{"formula": "O₃TiV", "sg": "R3c, #161", "xc": "r2SCAN linear response, Monte Carlo", "antiferromagnetic ordering temperature T_N from linear-response exchange parameters [K]": 270}
{"formula": "CoH₃Sr", "sg": "Pm-3m, #221", "xc": "r2SCAN linear response, Monte Carlo", "antiferromagnetic ordering temperature T_N from linear-response exchange parameters [K]": 304}
{"formula": "FeO₂Tl", "sg": "R32, #155", "xc": "r2SCAN linear response, Monte Carlo", "antiferromagnetic ordering temperature T_N from linear-response exchange parameters [K]": 961}
{"formula": "Cl₆TcV", "sg": "P312, #149", "case": "transition: Néel", "xc": "r2SCAN linear response, Monte Carlo", "antiferromagnetic ordering temperature T_N from linear-response exchange parameters [K]": 123}
{"formula": "KRh(PO4)2", "sg": "C2/m", "xc": "r2SCAN linear response, Monte Carlo", "antiferromagnetic ordering temperature T_N from linear-response exchange parameters [K]": 30}
{"formula": "Rb3CrI5Cl", "sg": "Amm2", "case": "transition: Néel", "xc": "PBE linear response, Monte Carlo", "antiferromagnetic ordering temperature T_N from linear-response exchange parameters [K]": 24}
{"formula": "O₆Pb₂TcV", "sg": "P4/nbm, #125", "xc": "r2SCAN linear response, Monte Carlo", "antiferromagnetic ordering temperature T_N from linear-response exchange parameters [K]": 586}
{"formula": "CoMnSi", "sg": "P4/nmm, #129", "case": "transition: Néel", "xc": "r2SCAN linear response, Monte Carlo", "antiferromagnetic ordering temperature T_N from linear-response exchange parameters [K]": 786, "experiment": "CoMnSi (TiNiSi type, Pnma): Néel temperature = 380 K (approximate)"}